DFT results

## Nb₅C₄N in R3̄m, #166, neutral N_C defect (site 2 of 2), 40-site supercell
r2SCAN+rVV10 results
electronic DOS in a window of about ±0.4 eV centered on the Fermi energy: 0.373 states/eV per atom

## K₄H₃F in I4/mmm, #139
SevenNet-0+D3(BJ) (machine-learned potential) results
bulk elastic modulus: 26 GPa

## Y₆MoO₁₂ in R3̄, #148, Hf_Y defect, 1 of 12 replaced
B1WC results
theoretical energy separation between the highest filled and lowest empty states: 1.695 eV
total spin magnetic moment of the cell: 1 μB

## Zr₃Ti₂Zn, slab model of the (110) surface, thickness of about 9 Å, with substitution of the outermost Ti by Hf
HSE06 results
theoretical bandgap energy: 0.00 eV

## (001) Pt₅Cu₆Zn surface in Immm, #71, 11.4 Å thick film
HSE06 results
work function φ: 5.08 eV

## (110) In₂GeS surface in I4̄2d, #122, 8.5 Å thick film
sX-LDA results
remark: doubtful: it includes the strain energy of another functional's geometry
E_surf: 0.55 J m⁻²

## GaAl2N2P in P3m1, (11-20) surface, 8.3 Å film
r²SCAN results
ionization potential: 4.86 eV

## ordered Ba₀.₅Sr₀.₅AgZn in P3̄m1, #164, neutral V_Zn defect, 24-atom cell, chemical potentials of the pure elements
TM results
remark: doubtful: it includes the strain energy of another functional's geometry
E_f: 0.50 eV

## (100) TiAl₂ surface in Pmmn, #59, 7.7 Å thick film
PBEsol results
electronic DOS in a window of about ±0.2 eV centered on the Fermi energy: 0.884 states/eV per atom

## Zr₄TiNbN₆ in P3m1, #156, neutral V_Ti defect, 48-site supercell
r²SCAN results
average displacement of first-nearest-neighbor atoms away from the defect site: 0.097 angstrom
largest host-atom relaxation distance: 0.175 angstrom

## (101̄0) MgCu₃Zn₂ surface in P6₃/mmc, #194, 7.2 Å thick film
optPBE-vdW results
work function φ: 4.57 eV

## copper indium telluride in I4̄2d, #122, Zr_In defect, 1 of 10 replaced
HLE16 results
theoretical energy separation between the highest filled and lowest empty states: 0.416 eV

## ordered SnS₀.₇₅SeTe₀.₂₅ in Pm, #6, neutral S_Sn defect (next to 4 S and 2 Se), 24-atom cell, chemical potentials of the pure elements
revTPSS results
remark: doubtful: it includes the strain energy of another functional's geometry
E_f: 2.97 eV

## IrAl₃ in Pnma, #62
sX-LDA results
theoretical bandgap energy: 0.00 eV

## SbSeCl, two-dimensional crystal
MS1 results
remark: doubtful
E_vac − E_CBM: 4.43 eV

## Ba₂CoPtO₆ in I4/mmm, #139, W_Pt defect, 1 of 4 replaced
PBEsol results
remark: not the ground state
lattice constant a: 5.635 angstrom
unit cell dimension c: 7.969 angstrom
doped-site bond distance d_avg, averaged over the 6 nearest neighbours: 1.923 angstrom
change in average atomic volume: 0.380 %

## Cs₂BeO₂ in C2/m, #12, neutral V_O defect (next to 2 Be), 30-site supercell
GW (G0W0@r2SCAN) results
remark: doubtful
theoretical largest spacing between adjacent energy levels near the Fermi level: 2.291 eV

## VPtSe4, W substituting for V in a sheet, 1 in 6
r²SCAN results
energy of substitution: 1.84 eV

## Sr3Ti2SnO9 in P-3m1
HSE06 results
theoretical largest spacing between adjacent energy levels near the Fermi level: 4.196 eV
theoretical energy separation between the highest filled and lowest empty states: 4.196 eV

## Ti₃GaCN in P3̄m1, #164, Sn_Ga defect, 1 of 8 replaced
PBEsol results
electronic DOS in a window of about ±0.4 eV centered on the Fermi energy: 0.397 states/eV per atom

## ordered Si₁.₅Ge₀.₅C in P4̄m2, #115, neutral Cᵢ defect, 48-atom cell, chemical potentials of the pure elements
LDA results
remark: doubtful: it includes the strain energy of another functional's geometry
E_f: 2.64 eV

## (112̄0) KVSe₂ surface in P6₃/mmc, #194, 6.9 Å thick film
PBEsol results
remark: doubtful: the cells may differ in a second way, such as a distortion that only some of them made, so their differences needn't come from the stated change
theoretical bandgap energy: 0.33 eV

## KTl₂F₇ in Cmmm, #65
PET-MAD-S 1.6 (machine-learned potential) results
V/N: 16.4 A^3/atom

## IrPTe, (100) film, about 10 Å thick (on the ordered crystal's own axes), with Se for the outermost Te
PBEsol results
work function φ: 5.01 eV